r²SCAN+U shifted to the HSE06 gap run on monoclinic MnNbVO6 in No. 11 finished: index of refraction along a at a wavelength of 589 nm = 2.35, refractive index nb at 589 nm = 2.36, n(589 nm, E ⊥ ab) = 2.62